DFT results

PBE0-D3(BJ)/SMD//B3LYP-D4 with no outer waters run on formation of [Pt(C3H2O4)2]²⁻ from [Pt(C3H2O4)(H2O)2] and C3H2O4²⁻ with release of 2 H2O in aqueous solution, ligand, in any protonation state: malonate (remark: the same calculation in ωB97M-V/SMD missed its lab check; the method's mean absolute error on like measurements is 10.0 log units; a structure keeps a stray imaginary mode) finished: log10 of the binding constant at 25 °C = 18.4
PBE0-D3(BJ)/SMD//B3LYP-D4 with 12 explicit outer waters run on the aqueous equilibrium [Cu(NH2OH)2]⁺ + NH2OH ⇌ [Cu(NH2OH)3]⁺, ligand, in any protonation state: hydroxylamine (remark: the same calculation in ωB97M-V/SMD missed its lab check; the method's mean absolute error on like measurements is 3.3 log units; a species may have a lower form) finished: log10 of the binding constant at 25 °C = 0.0
ωB97M-V/SMD//B3LYP-D4 with 12 explicit outer waters run on the aqueous equilibrium [Zn(H2O)6]²⁺ + C2H6O7P2²⁻ ⇌ [Zn(C2H6O7P2)(H2O)4] + 2 H2O, ligand, in any protonation state: 1-hydroxyethane-1,1-diphosphonate (remark: this method missed its lab check; the method's mean absolute error on like measurements is 2.5 log units) finished: log10 of the binding constant at 25 °C = 6.0, standard Gibbs energy of reaction at 25 °C = -34.3 kJ/mol
ωB97M-V/SMD//B3LYP-D4 with no outer waters run on the aqueous equilibrium [Au(C2H3N3)(H2O)3]³⁺ + C2H3N3 ⇌ [Au(C2H3N3)2(H2O)2]³⁺ + H2O, ligand, in any protonation state: 1,2,4-triazole (remark: this method missed its lab check; the method's mean absolute error on like measurements is 9.3 log units) finished: log10 of the binding constant at 25 °C = 13.2, standard Gibbs energy of reaction at 25 °C = -75.2 kJ/mol